DFT results

ZrO₂ etching by aqueous HF₂⁻ plus NH₄⁺ (cluster Zr(OH)₃-OZr(OH)₃, Zr-O bond broken), 3 extra explicit H2O, [preassociated etchant] = 1 M, via initial coordination of the entering group to the metal by LC-ωPBE-D3(BJ)/SMD//B3LYP-D4 (remark: this method missed its lab check; the change with temperature is unreliable; the metal has fewer neighbors than in many solids, so may react far more easily than its film; the metal may hold too few waters; ωB97M-V's barriers on metals are below measured ones; forms with a further bridge, which can be much lower, were left out) => per-bond log10 TST rate (rate in s⁻¹) for 1 M preassociated etchant at T = 80 °C 5.9
aqueous scission of the Si-Si bond in SiH(OH)-Si by HF together with H₃O⁺ on the edge of a 10-atom silicon cage terminated with H, a cluster model of Si (100), microsolvated by 3 additional H2O, c(preassociated etchant) = 1 mol/L, associative path by PBE0-D3(BJ)/SMD//B3LYP-D4 (remark: this method missed its lab check; the change with temperature is unreliable) => per-bond log10 TST rate (rate in s⁻¹) for 1 M preassociated etchant at T = 80 °C -3.9
aqueous oxidation of the Si-P bond of SiH2(OH)-PH2 (a cluster model of phosphorus-doped silicon) by H2SO5, 3 more explicit waters, c(etchant) = 1 mol/L, etchant preassembled, oxidation in multiple steps by ωB97M-V/C-PCM//B3LYP-D4 (remark: this method missed its lab check; the change with temperature is unreliable; B3LYP-D4 and ωB97M-V disagree, so the saddle may be misplaced) => per-bond log10 TST rate (rate in s⁻¹) for 1 M preassociated etchant at T = 80 °C -1.6, per-bond log10 TST rate (rate in s⁻¹) for 1 M preassociated etchant at T = 130 °C -0.9
Zr–N bond breaking by HF₂⁻(aq) in the ZrF₃-NHZr(OH)₃ cluster model of an oxidized Zr nitride surface, 3 additional explicit water molecules, 1 M etchant, pathway in which the metal first binds the incoming group by LC-ωPBE-D3(BJ)/SMD//B3LYP-D4 (remark: this method missed its lab check; the change with temperature is unreliable; the metal has fewer neighbors than in many solids, so may react far more easily than its film; the metal may hold too few waters; ωB97M-V's barriers on metals are below measured ones; forms with a further bridge, which can be much lower, were left out) => log10 k (Eyring, per bond, k in s⁻¹, 80 °C, 1 M etchant) 3.2
breaking of the Si–O bond by aqueous HF plus H₃O⁺ in a Si(OH)₃-OSi(NH₂)₃ cluster representing silicon oxynitride, microsolvated by 3 additional H2O, c(preassociated etchant) = 1 mol/L, associative path by ωB97M-V/C-PCM//B3LYP-D4 (remark: this method missed its lab check; the change with temperature is unreliable) => per-bond log10 TST rate (rate in s⁻¹) for 1 M preassociated etchant at T = 80 °C 8.0
Ga–O bond cleavage in the gallium silicate cluster model Ga(OH)₂(H₂O)–OSi(OH)₃ by aqueous H₂O₂ with the reagent's O–O bond left intact, 3 additional explicit water molecules, 1 M etchant, pathway in which the metal first binds the incoming group by PBE0-D3(BJ)/SMD//B3LYP-D4 (remark: this method missed its lab check; the change with temperature is unreliable; the metal has fewer neighbors than in many solids, so may react far more easily than its film; the metal may hold too few waters; ωB97M-V's barriers on metals are below measured ones; forms with a further bridge, which can be much lower, were left out) => log10 k (Eyring, per bond, k in s⁻¹, 80 °C, 1 M etchant) 4.9
aqueous cleavage of the Ga-O bond of Ga(OH)2(H2O)-OZn(OH)(H2O)2 (a cluster model of an oxide of In, Ga, Zn or Sn, such as IGZO or ITO) by acid hydrolysis with H3O⁺, hydrolysis reaction, 3 additional explicit waters, etchant concentration 1 mol/L by ωB97M-V/SMD//B3LYP-D4 (remark: this method missed its lab check; the change with temperature is unreliable; the metal has fewer neighbors than in many solids, so may react far more easily than its film; the metal may hold too few waters; ωB97M-V's barriers on metals are below measured ones; forms with a further bridge, which can be much lower, were left out) => log10 k (Eyring, per bond, k in s⁻¹, 80 °C, 1 M etchant) 2.9, log10 k (Eyring, per bond, k in s⁻¹, 160 °C, 1 M etchant) 4.7
the aqueous cleavage of the Ge-O bond of Ge(OH)-OGeOH (a cluster model of GeO) by F⁻, 3 further explicit waters, etchant at 1 mol/L, associative path by LC-ωPBE-D3(BJ)/SMD//B3LYP-D4 (remark: this method missed its lab check; the change with temperature is unreliable; counts from a minimum that may not be reached) => log10 k (Eyring, per bond, k in s⁻¹, 80 °C, 1 M etchant) 3.2
H₃PO₄ attack on a Ti(OH)₃-OTi(OH)₃ cluster representing TiO₂ with Ti–O bond rupture in aqueous medium, 2 additional explicit water molecules, 1 M etchant, pathway in which the metal first binds the incoming group by r2SCAN-D4/SMD//B3LYP-D4 (remark: this method missed its lab check; the change with temperature is unreliable; B3LYP-D4 and ωB97M-V disagree, so the saddle may be misplaced; the metal has fewer neighbors than in many solids, so may react far more easily than its film; the metal may hold too few waters; ωB97M-V's barriers on metals are below measured ones; forms with a further bridge, which can be much lower, were left out) => log10 k (Eyring, per bond, k in s⁻¹, 80 °C, 1 M etchant) 4.7, log10 k (Eyring, per bond, k in s⁻¹, 160 °C, 1 M etchant) 6.4
Ge–H bond breaking by F⁻ attack on Ge(SiH₃)₃-H in water (cluster model for SiGe), 3 additional explicit water molecules, 1 M etchant, direct pathway without adduct formation by ωB97M-V/C-PCM//B3LYP-D4 (remark: this method missed its lab check; a lower path may exist; ωB97M-V's barriers for Ge and SiGe are far above those from measured etch rates) => log10 k (Eyring, per bond, k in s⁻¹, 25 °C, 1 M etchant) -19.6
breaking of the Si-N bond of the SiN_x model cluster Si(OH)F₂-NHSiH₃ by the H₃PO₄/H₃O⁺ pair in water, microsolvated by 3 additional H2O, c(preassociated etchant) = 1 mol/L, associative path by LC-ωPBE-D3(BJ)/SMD//B3LYP-D4 (remark: this method missed its lab check; the change with temperature is unreliable; ωB97M-V's Si-N barriers are far below those from measured etch rates) => per-bond log10 TST rate (rate in s⁻¹) for 1 M preassociated etchant at T = 80 °C 2.9, per-bond log10 TST rate (rate in s⁻¹) for 1 M preassociated etchant at T = 160 °C 2.8
H₃PO₄ attack on an AlF₂(H₂O)-NHAl(OH)₂(H₂O) cluster representing AlN with Al–N bond rupture in aqueous medium, 3 additional explicit water molecules, 1 M etchant, pathway in which the metal first binds the incoming group by ωB97M-V/C-PCM//B3LYP-D4 (remark: this method missed its lab check; the change with temperature is unreliable; rough, as its top isn't a saddle; the metal has fewer neighbors than in many solids, so may react far more easily than its film; the metal may hold too few waters; ωB97M-V's barriers on metals are below measured ones; forms with a further bridge, which can be much lower, were left out) => log10 k (Eyring, per bond, k in s⁻¹, 80 °C, 1 M etchant) 6.0, log10 k (Eyring, per bond, k in s⁻¹, 160 °C, 1 M etchant) 7.6